Calculated properties

CsCl-type NiAl Σ9 (221)[1-10] symmetric tilt grain boundary with interstitial B, solute coverage of 1.35 nm⁻²; r2SCAN meta-GGA (remark: not checked against measurements; a lower structure may exist); segregation energy from the same sort of site in bulk NiAl (negative if bound) at the most stable site: -1.97 eV